Computed values

## Hf6TiN7 [R-3], neutral H interstitial, 28-atom cell
DFT-r2SCAN results
electronic density of states near the Fermi level (within about 0.4 eV): 0.312 states/eV per atom

## NbWAl10 [#149], Si at the Al position (Si_{Al}) (site 2 of 5), 1 in 40
DFT-r2SCAN results
electronic density of states near the Fermi level (within about 0.4 eV): 0.272 states/eV per atom